B(NH2)2(NHB(NH2)2) + H2O → B(NH2)3 + B(OH)(NH2)2 (in water), undissociated molecules at 1 mol/L in pure water, no explicit solvent
functional: DLPNO-CCSD(T)/CBS//B3LYP-D4 plus ωB97M-V/SMD solvation
remark: checked against only a few measurements
Gibbs energy of reaction at 25 °C: -43.5 kJ/mol